crystal  case  theory  remark  result
vitreous Nb₂O₅  reaction Nb-O + NH3 → Nb-NH2 + H-O of one molecule with one Nb-O bond, scission of a representative 2 Å bond, with 6 O around the attacked niobium and 2 Nb subtending 148° at the leaving oxygen  r²SCAN+rVV10  this method missed its lab check on reaction energies; a learned potential made the glass; other bonds change too; the search is unsure in glasses with a metal; the attacked bond doesn't fully break  ΔGr (T = 25 °C, pi = 1 bar for every gas) 0.97 eV; ΔGr (T = 400 °C, pi = 1 bar for every gas) 1.64 eV; ΔGr (T = 900 °C, pi = 1 bar for every gas) 2.50 eV
vitreous Al₃O₃N  reaction Al-N + H2 → Al-H + H-N of one molecule with one Al-N bond, r(Al–N) = 1.92 Å, one bond selected for low ETS, attacked Al CN = 1 (O) + 3 (N), leaving N CN = 4 (Al), θ(Al–N–Al) = 101°/106°/133° to this bond  r²SCAN+rVV10  this method missed its lab check on reaction energies; a learned potential made the glass; other bonds change too; the search is unsure in glasses with a metal  ΔGr (T = 25 °C, pi = 1 bar for every gas) 1.05 eV; ΔGr (T = 400 °C, pi = 1 bar for every gas) 1.57 eV; ΔGr (T = 900 °C, pi = 1 bar for every gas) 2.26 eV
7 at.% F-doped silica glass (SiOF) modeled as Si₃₆F₈O₆₈  reaction Si-F + H2S → Si-SH + HF of one molecule with one Si-F bond, at one 1.58 Å bond picked for a low transition state and for a low product, with the attacked Si bonded to 1 F and 3 O, and the leaving F to 1 Si  r²SCAN+rVV10  this method missed its lab check on reaction energies; the glass is a bond-switching model  ΔG_rxn (25 °C, gas-phase byproduct, each gas at 1 bar) 0.86 eV; ΔG_rxn (400 °C, gas-phase byproduct, each gas at 1 bar) 0.87 eV; ΔG_rxn (900 °C, gas-phase byproduct, each gas at 1 bar) 0.87 eV
vitreous Na₂Si₂O₅  reaction Si-O + HF → Si-F + H-O of one molecule with one Si-O bond, scission of a representative 1.67 Å bond, with 4 O around the attacked silicon and 2 Si subtending 128° at the leaving oxygen  r²SCAN+rVV10  this method missed its lab check on reaction energies; a learned potential made the glass; other bonds change too; the search is unsure in glasses with a metal  ΔGr (T = 25 °C, pi = 1 bar for every gas) 0.09 eV; ΔGr (T = 400 °C, pi = 1 bar for every gas) 0.66 eV; ΔGr (T = 900 °C, pi = 1 bar for every gas) 1.38 eV
organosilicate glass (SiCOH) with one methyl group to three Si (modelled as Si30C10O55H30)  reaction Si-CH3 + CH3OH → Si-OCH3 + CH4 of one molecule with one Si-CH3 bond, at one 1.84 Å bond picked as typical, with the attacked Si bonded to 3 O and 1 C, and the leaving C to 3 H and 1 Si at angles of 109°, 111° and 112° to the bond  r²SCAN+rVV10  this method missed its lab check on reaction energies; the glass is a bond-switching model  ΔG_rxn (25 °C, gas-phase byproduct, each gas at 1 bar) -1.20 eV; ΔG_rxn (400 °C, gas-phase byproduct, each gas at 1 bar) -1.11 eV; ΔG_rxn (900 °C, gas-phase byproduct, each gas at 1 bar) -0.97 eV
vitreous ZnSnO₃  reaction Zn-O + NH3 → Zn-NH2 + H-O of one molecule with one Zn-O bond, at one 2.01 Å bond chosen for a low-lying TS, where the attacked Zn has 4 O neighbors and the leaving O has 2 Sn and 1 Zn, at 98° and 132° to the bond  r²SCAN+rVV10  this method missed its lab check on reaction energies; a learned potential made the glass; other bonds change too; the search is unsure in glasses with a metal; the energy may include a settling of the glass  ΔGr (T = 25 °C, pi = 1 bar for every gas) 1.12 eV; ΔGr (T = 400 °C, pi = 1 bar for every gas) 1.78 eV; ΔGr (T = 900 °C, pi = 1 bar for every gas) 2.60 eV
phosphosilicate glass with one P to eight Si (modelled as Si32P4O74)  reaction P-O + HBr → P-Br + H-O of one molecule with one P-O bond, at one 1.6 Å bond picked for a low transition state, with the attacked P bonded to 4 O, and the leaving O to 2 P at an angle of 133° to the bond  r²SCAN+rVV10  this method missed its lab check on reaction energies; the glass is a bond-switching model  ΔGr (T = 25 °C, pi = 1 bar for every gas) 1.42 eV; ΔGr (T = 400 °C, pi = 1 bar for every gas) 2.03 eV; ΔGr (T = 900 °C, pi = 1 bar for every gas) 2.81 eV
vitreous MgSiO₃  reaction Si-O + HBr → Si-Br + H-O of one molecule with one Si-O bond, single typical site, bond length 1.62 Å, target Si coordination: 4 O, leaving O coordination: 1 Si and 2 Mg, angles to the bond at O: 100°, 141°  r²SCAN+rVV10  this method missed its lab check on reaction energies; a learned potential made the glass; other bonds change too; the search is unsure in glasses with a metal; the molecule falls apart with no barrier; the attacked bond doesn't fully break; includes a lasting rearrangement of the glass  ΔGr (T = 25 °C, pi = 1 bar for every gas) 2.06 eV; ΔGr (T = 400 °C, pi = 1 bar for every gas) 2.65 eV; ΔGr (T = 900 °C, pi = 1 bar for every gas) 3.41 eV
vitreous MgAl₂O₄  reaction Mg-O + HF → Mg-F + H-O of one molecule with one Mg-O bond, at one 2.01 Å bond chosen for a low-lying TS, where the attacked Mg has 5 O neighbors and the leaving O has 2 Al and 1 Mg, at 98° and 151° to the bond  r²SCAN+rVV10  this method missed its lab check on reaction energies; a learned potential made the glass; other bonds change too; the search is unsure in glasses with a metal; the attacked bond doesn't fully break  ΔGr (T = 25 °C, pi = 1 bar for every gas) -0.54 eV; ΔGr (T = 400 °C, pi = 1 bar for every gas) 0.07 eV; ΔGr (T = 900 °C, pi = 1 bar for every gas) 0.87 eV
vitreous As₂Se₃  reaction As-Se + HF → As-F + H-Se of one molecule with one As-Se bond, scission of a representative 2.4 Å bond, with 3 Se around the attacked arsenic and 2 As subtending 100° at the leaving selenium  r²SCAN+rVV10  this method missed its lab check on reaction energies; a learned potential made the glass  ΔGr (T = 25 °C, pi = 1 bar for every gas) 0.78 eV; ΔGr (T = 400 °C, pi = 1 bar for every gas) 1.29 eV; ΔGr (T = 900 °C, pi = 1 bar for every gas) 1.94 eV
amorphous organosilicate dielectric (SiCOH) with a CH₂ bridge fraction of 0.25 (model composition Si₃₂C₁₆O₄₈H₃₂)  reaction Si-O + CH3OH → Si-OCH3 + H-O of one molecule with one Si-O bond, scission of a representative 1.62 Å bond, with 4 O around the attacked silicon and 2 Si subtending 128° at the leaving oxygen  r²SCAN+rVV10  this method missed its lab check on reaction energies; the glass is a bond-switching model  ΔGr (T = 25 °C, pi = 1 bar for every gas) 1.72 eV; ΔGr (T = 400 °C, pi = 1 bar for every gas) 2.40 eV; ΔGr (T = 900 °C, pi = 1 bar for every gas) 3.25 eV
amorphous silicon oxycarbide with 9% C and no H (modelled as Si42C10O64)  reaction Si-C + H2S → Si-SH + H-C of one molecule with one Si-C bond, at one 1.97 Å bond picked for a low product, with the attacked Si bonded to 3 O and 1 C, and the leaving C to 4 Si at angles of 100°, 110° and 111° to the bond  r²SCAN+rVV10  this method missed its lab check on reaction energies; the glass is a bond-switching model  ΔGr (T = 25 °C, pi = 1 bar for every gas) -1.38 eV; ΔGr (T = 400 °C, pi = 1 bar for every gas) -0.77 eV; ΔGr (T = 900 °C, pi = 1 bar for every gas) 0.01 eV
H-containing amorphous SiBCN (8 at.% H, simulated as Si₂₈B₂₄N₅₄C₈H₁₀)  reaction B-C + HBr → B-Br + H-C of one molecule with one B-C bond, attack on B (linked to 2 N, 1 C) with C leaving (linked to 2 B, 2 Si, at 108°/113°/114° to the breaking bond), for one representative linkage of 1.57 Å  r²SCAN+rVV10  this method missed its lab check on reaction energies; the glass is a bond-switching model; this glass's gap and easiest reactions may be those of defects  ΔGr (T = 25 °C, pi = 1 bar for every gas) 2.32 eV; ΔGr (T = 400 °C, pi = 1 bar for every gas) 2.96 eV; ΔGr (T = 900 °C, pi = 1 bar for every gas) 3.79 eV
hydrogenated amorphous Si network (H₁₂Si₁₀₈) in which 10% of the atoms are H  reaction Si-H + HBr → Si-Br + H2 of one molecule with one Si-H bond, one 1.5-Å bond chosen because its product lies low, the Si under attack bonded to 1 H and 3 Si, the departing H to 1 Si  r²SCAN+rVV10  this method missed its lab check on reaction energies; a learned potential made the glass; some cells of the glass have a lower form  ΔG_rxn (25 °C, gas-phase byproduct, each gas at 1 bar) -0.92 eV; ΔG_rxn (400 °C, gas-phase byproduct, each gas at 1 bar) -0.82 eV; ΔG_rxn (900 °C, gas-phase byproduct, each gas at 1 bar) -0.73 eV
vitreous In₂O₃  reaction In-O + CH3OH → In-OCH3 + H-O of one molecule with one In-O bond, one typical site: 2.19 Å bond, attacked In with 6 O neighbors, leaving O with 4 In neighbors, angles to the bond 97°, 98° and 99°  r²SCAN+rVV10  this method missed its lab check on reaction energies; a learned potential made the glass; other bonds change too; the search is unsure in glasses with a metal; the molecule splits at another bond first; the attacked bond doesn't fully break  ΔGr (T = 25 °C, pi = 1 bar for every gas) 3.71 eV; ΔGr (T = 400 °C, pi = 1 bar for every gas) 4.50 eV; ΔGr (T = 900 °C, pi = 1 bar for every gas) 5.50 eV
amorphous Si₄₀C₄₄H₆₀ (SiC:H, [H] = 42 at.%)  reaction Si-CH3 + CH3OH → Si-OCH3 + CH4 of one molecule with one Si-CH3 bond, one 1.89 Å Si–C bond selected for low product energy, attacked Si with 4 C neighbours, leaving C with 3 H and 1 Si neighbours at 104°, 109° and 122° to the bond  r²SCAN+rVV10  this method missed its lab check on reaction energies; the glass is a bond-switching model  ΔG_rxn (25 °C, gas-phase byproduct, each gas at 1 bar) -1.40 eV; ΔG_rxn (400 °C, gas-phase byproduct, each gas at 1 bar) -1.28 eV; ΔG_rxn (900 °C, gas-phase byproduct, each gas at 1 bar) -1.13 eV
vitreous GeS₂  reaction Ge-S + NH3 → Ge-NH2 + H-S of one molecule with one Ge-S bond, local geometry of one site selected for a low transition state: Ge–S 2.14 Å, Ge–S–Ge 100°, 3 S nearest neighbours at the attacked Ge, 2 Ge at the leaving S  r²SCAN+rVV10  this method missed its lab check on reaction energies; a learned potential made the glass; the attacked bond doesn't fully break  ΔGr (T = 25 °C, pi = 1 bar for every gas) -0.22 eV; ΔGr (T = 400 °C, pi = 1 bar for every gas) 0.38 eV; ΔGr (T = 900 °C, pi = 1 bar for every gas) 1.11 eV
BPSG dielectric containing three boron and two phosphorus atoms per 14 silicon atoms (represented by Si₂₈B₆P₄O₇₅)  reaction Si-O + HBr → Si-Br + H-O of one molecule with one Si-O bond, scission of a representative 1.62 Å bond, with 4 O around the attacked silicon and 2 Si subtending 142° at the leaving oxygen  r²SCAN+rVV10  this method missed its lab check on reaction energies; the glass is a bond-switching model; the attacked bond doesn't fully break  ΔGr (T = 25 °C, pi = 1 bar for every gas) 1.92 eV; ΔGr (T = 400 °C, pi = 1 bar for every gas) 2.51 eV; ΔGr (T = 900 °C, pi = 1 bar for every gas) 3.28 eV